DFT results

## the gas-phase dissociation TaHCl2⁺ → TaHCl + Cl⁺
ωB97M-V//ωB97X-D3(BJ) results
remark: not checked against measurements; a ground state's spin is unsure
energy change on dissociation at 0 K: 10.45 eV

## gas-phase dissociation SnH3(tBu)⁻ → SnH3 + tBu⁻
ωB97M-V//ωB97X-D3(BJ) results
remark: not checked against measurements; the ion is at best metastable
energy change on dissociation at 0 K: 2.19 eV

## the gas-phase dissociation SiCl3(SH)⁺ → SiCl2(SH)⁺ + Cl
ωB97M-V//ωB97X-D3(BJ) results
remark: not checked against measurements
energy change on dissociation at 0 K: 1.98 eV

## gas-phase dissociation Zr(SiMe3)Cl3⁺ → Zr(SiMe3)Cl2⁺ (rearranged) + Cl
ωB97M-V//ωB97X-D3(BJ) results
remark: not checked against measurements
energy change on dissociation at 0 K: 3.51 eV

## gas-phase dissociation TeH(OSiMe3)⁺ → TeH⁺ + OSiMe3
ωB97M-V//ωB97X-D3(BJ) results
remark: not checked against measurements
energy change on dissociation at 0 K: 3.65 eV

## gas-phase dissociation SnCl3(OEt)⁺ → SnCl3⁺ + OEt
ωB97M-V//ωB97X-D3(BJ) results
remark: not checked against measurements; a structure keeps a stray imaginary mode; the ion is at best metastable
energy change on dissociation at 0 K: 1.91 eV

## gas-phase dissociation ZrF2(NMe2)2⁻ → ZrF(NMe2)2⁻ + F
ωB97M-V//ωB97X-D3(BJ) results
remark: not checked against measurements; the ion is at best metastable; a dipole-bound anion wouldn't show in this basis
energy change on dissociation at 0 K: 6.44 eV

## gas-phase cleavage of the parent ion IrF₂Cl₂⁺ into the fragment ion IrF₂Cl⁺ and atomic Cl
ωB97M-V//ωB97X-D3(BJ) results
remark: not checked against measurements; a ground state's spin is unsure
energy change on dissociation at 0 K: 2.21 eV

## the gas-phase dissociation CF3OCH3⁻ (in loosely held pieces) → CF3O + CH3⁻, parent molecule: methyl trifluoromethyl ether
ωB97M-V//ωB97X-D3(BJ) results
remark: not checked against measurements
energy change on dissociation at 0 K: 4.52 eV

## gas-phase dissociation Ta(OMe)⁻ → Ta⁻ + OCH3
ωB97M-V//ωB97X-D3(BJ) results
remark: not checked against measurements; an atom's spin-orbit lowering may be too small
energy change on dissociation at 0 K: 4.73 eV

## the gas-phase dissociation OsH2⁻ → OsH + H⁻
ωB97M-V//ωB97X-D3(BJ) results
remark: not checked against measurements
energy change on dissociation at 0 K: 3.40 eV

## formation of the H⁺ fragment ion from gaseous AsH₂(NH₂)⁺ by neutral loss of AsH(NH₂)
ωB97M-V//ωB97X-D3(BJ) results
remark: not checked against measurements
energy change on dissociation at 0 K: 7.65 eV